{"compound": "KBe2MoF8", "space_group": "#148", "method": "r2SCAN+U", "n(K 3p) per atom summed over filled states": 6.0, "mean energy of the filled potassium 3p states measured from the valence band edge [eV]": -10.92, "n(Mo 4d) per atom summed over filled states": 3.8, "mean energy of the filled molybdenum 4d states measured from the valence band edge [eV]": -2.28, "n(F 2p) per atom summed over filled states": 5.6, "mean energy of the filled fluorine 2p states measured from the valence band edge [eV]": -4.03}